{"formula": "triclinic Sn4S3O5", "sg": "P1, No. 1", "xc": "r2SCAN", "remark": "doubtful: it includes the strain energy of another functional's geometry", "mixing energy relative to SnO2 and SnS2 in the Pbcn structure [meV atom⁻¹]": 201.8}